Computed values

Ba3Mg7Ga4 (space group #12) | r2SCAN meta-GGA | plasma frequency: 2.77 eV | square root of the mean-square Fermi velocity: 3.88 ×10⁵ m/s | resistivity–mean free path product (ρλ): 26.4 ×10⁻¹⁶ Ω m² | ħω_p,min: 2.34 eV | largest intraband plasma frequency: 3.24 eV | product of resistivity and electron mean free path along the most favourable axis: 19.1 ×10⁻¹⁶ Ω m²
La2CrSbO7 (space group #74) | r²SCAN+U | fully spin-polarised energy range at the top of the valence band: 1.24 eV | opposite-spin conduction band edge above the CBM: 0.10 eV
ErAuSn (space group #186) | r2SCAN meta-GGA | Er 5d partial density of states at the Fermi level per eV per Er atom: 0.20 | Au 5d partial density of states at the Fermi level per eV per Au atom: 0.035 | Sn 5s partial density of states at the Fermi level per eV per Sn atom: 0.004 | Sn 5p partial density of states at the Fermi level per eV per Sn atom: 0.069
OsCl3F (space group #51) | r²SCAN+rVV10 | heat of formation: -0.98 eV/atom